aqueous-phase [AuBr(H₂O)] (linear, spin multiplicity 1) was studied in ωB97M-V/SMD//B3LYP-D4 with no outer waters, where its Wiberg index for the gold–bromine bond equals 0.57 and its Wiberg bond index between gold and the aqua ligand equals 0.24.